Calculated properties

Within PBEsol on r²SCAN geometries, K on Nb's site in Nb4N3 in I4/mmm (the lowest of the inequivalent sites) (remark: not checked against measurements) is found to have a solution energy (against bulk K and bulk Nb) of 4.43 eV.
Zn on N's site in NbN in P-6m2 was studied in RPBE on r²SCAN geometries (remark: not checked against measurements), where its solution energy (against bulk Zn and N2) equals 7.84 eV.
Ge on Mo's site in Mo2C in Pbcn (rich limits set by the pure elements or spontaneous vacancies, ignoring other compounds) was studied in PBEsol on r²SCAN geometries (remark: not checked against measurements), where its solution energy (Mo-rich, Ge from bulk Ge) equals 2.75 eV and its solution energy (C-rich, Ge from bulk Ge) equals 2.45 eV.
Within r2SCAN meta-GGA, interstitial Ru in amorphous TeO$_{2}$ (charge +2, Fermi level at mid-gap, mean over cells' lowest sites) (remark: not checked against measurements; a learned potential made the glass) is found to have a solution energy (against bulk Ru) of 1.45 eV and a solution energy (against a free Ru atom) of -4.82 eV.